Zn₂CaCs₂S₄ (No. 12), uniaxially strained by +2% along [010] by MGGAC => m_h* (harmonic average over directions) 1.164 m_0
Pd₃Sb₂S₈ (No. 164) by r2SCAN+SOC => m_h* (harmonic average over directions) 1.420 m_0
SnBrI (No. 62), (001)-plane biaxial strain: +1.5%, cell clamped out of plane by rVV10 => m_h* (harmonic average over directions) 0.586 m_0, E(ε) − E(0) 1.851 meV atom⁻¹, mean in-plane stress σ_∥ (positive = tensile) 0.541 GPa
Al₂In₄PAs₅ (No. 156) by DFT (r2SCAN) => m_h* (harmonic average over directions) 0.175 m_0, Voigt–Reuss–Hill shear modulus 33.47 GPa, Hill-averaged Young's modulus 85.67 GPa, single-crystal elastic constant C11 112.7 GPa, single-crystal elastic constant C12 45.64 GPa
TaK₃SeTe₃ (No. 160), uniaxially strained by +1% along [0001] by DFT (r2SCAN) => m_h* (harmonic average over directions) 0.710 m_0
ordered SnTe₀.₂₅S₁.₇₅ (No. 156) by r2SCAN-L => m_h* (harmonic average over directions) 0.566 m_0
C₁₈H₁₂N₄ (No. 2), 1 GPa by rVV10 (remark: doubtful) => m_h* (harmonic average over directions) 0.611 m_0
C20H10N2 (P-1), at 3 GPa by r2SCAN+D3(BJ) => m_h* (harmonic average over directions) 2.273 m_0